LuHCl, F substituting for H in a sheet, 1 in 8
functional: r²SCAN
substitutional energy: -3.9 eV

Cu$_2$GeTe$_3$ (copper germanium telluride) (Cc), point defect H$_\text{i}^{0}$, relative to the pure elements, supercell of 36 atoms
functional: HSE06
remark: doubtful: it includes the strain energy of another functional's geometry
defect formation enthalpy ΔH$_f$: 1.6 eV

Mg$_3$HfTiMnN$_6$ (C2)
functional: SevenNet-l3i5 (machine-learned potential)
average volume per atom: 10 Å³/atom

MgSn$_3$ (I4/mmm), point defect V$_\text{Sn}^{0}$ (site 2 of 2), 32-atom cell, Mg-rich growth conditions
functional: AM05
remark: doubtful: it includes the strain energy of another functional's geometry
defect formation enthalpy ΔH$_f$: 0.5 eV

WMoCr (P4/nmm), (100) surface, 4.6 Å film
functional: r²SCAN
remark: doubtful
density of states within about 0.2 eV of the Fermi energy: 1.012 states/eV per atom

BaAs$_3$ (P2$_1$/c)
functional: GGA-PBEsol
average volume per atom: 28 Å³/atom

α-iron disilicide, point defect Ga$_\text{Si}$, substitution level 1/16
functional: GGA-PBEsol
substitutional energy: 0.3 eV

Sr$_2$YScAg$_2$S$_2$Se$_4$ (C2/m)
functional: BLYP
excess enthalpy over a mechanical mixture of Cmcm SrYAgSSe$_2$ and Cmcm SrScAgSSe$_2$: 1.020 meV atom⁻¹

YTi$_2$Co$_3$ (P4/mmm), (110) surface plane, slab thickness = 8.4 Å
functional: r²SCAN
workfunction: 3.7 eV

LaZrN$_2$ (R$\bar{3}$m), point defect C$_\text{N}$, substitution level 1/14
functional: HSE06
density of states within about 0.4 eV of the Fermi energy: 0.223 states/eV per atom

Fe$_2$Ni$_5$ (C2/c), (001) surface plane, slab thickness = 12.7 Å
functional: r²SCAN
mean NN distance: 2.407 Å
height difference between the highest and lowest nuclei in the film: 12.05 Å
minimum nearest-neighbour distance: 2.317 Å

Ru$_2$Ni$_2$Cu$_3$ (R3m), (11$\bar{2}$0) surface plane, slab thickness = 5.1 Å
functional: r²SCAN
remark: doubtful: the cells may be in different spin or electronic states, so their differences needn't come from the stated change
density of states within about 0.2 eV of the Fermi energy: 1.295 states/eV per atom

TaMo$_2$N$_3$ (P$\bar{3}$1m)
functional: PET-MAD-S 1.6 (machine-learned potential)
stiffness matrix element C44: 235.8 GPa
Poisson's ratio ν$_H$ in the Hill approximation: 0.252
polycrystalline longitudinal elastic wave velocity v$_l$: 6.761 km s⁻¹
polycrystalline shear wave velocity: 3.894 km s⁻¹
Debye temperature Θ$_D$ from the average sound velocity: 591.9 K

Pb2STe (C2/m), (001) surface, 21.5 Å film
functional: HSE06
electron affinity: 3.4 eV

MgAs$_2$, film, in (001) orientation,, t ≈ 8 Å, outermost As atoms replaced with Bi
functional: LDA
electron affinity: 3.7 eV

SrLa$_2$AlO (P4/mmm), point defect V$_\text{La}^{0}$, relative to the pure elements, supercell of 30 atoms
functional: GGA-PBEsol
defect formation enthalpy ΔH$_f$: 1.4 eV

Hf$_2$GaC (P6$_3$/mmc)
functional: GGA-PBEsol
density of states within about 0.4 eV of the Fermi energy: 0.315 states/eV per atom

HfNiAuAl (P$\bar{3}$m1), point defect Ta$_\text{Hf}$, substitution level 1/8
functional: GGA-PBEsol
density of states within about 0.4 eV of the Fermi energy: 0.455 states/eV per atom

In$_4$GaP$_4$Sb (Imm2), (010) surface plane, slab thickness = 8.4 Å
functional: LDA
ionization potential: 4.8 eV

BeZnS$_2$ (Cm), (11$\bar{2}$0) surface plane, slab thickness = 3.6 Å
functional: r²SCAN
electron affinity: 2.5 eV

CoAsO$_4$ (C2/m), free-standing 2D crystal, 2L
functional: HSE06+D3
remark: doubtful
directional harmonic mean hole mass ⟨1/m$_h$*⟩⁻¹: 2.343 mₑ

LiYbO$_2$ (lithium ytterbium oxide), film, in (001) orientation,, t ≈ 7 Å, outermost Yb atoms replaced with Fe
functional: rMS-RPBEl
workfunction: 4.2 eV

Sr$_2$CdTeO$_6$ (C2/m), (010) surface plane, slab thickness = 11.5 Å
functional: HSE06
ionization potential: 7.1 eV

Ba3MoO6 (C2/m), Sr substituting for Ba (6-fold site), 1 in 12
functional: WC
remark: doubtful: it includes the strain energy of another functional's geometry
substitutional energy: -0.7 eV